Simulation summary

PBE0-D3(BJ)/SMD//B3LYP-D4 gives the aqueous cleavage of the Si-O bond of Si(OH)2F-OH by F⁻ (3 further explicit waters, etchant at 1 mol/L, an alternative to the lowest path found, associative path) (remark: this method missed its lab check) a Gibbs free energy barrier at 25 °C (largest rise from the reactants or any preceding minimum) of 76.5 kJ mol⁻¹.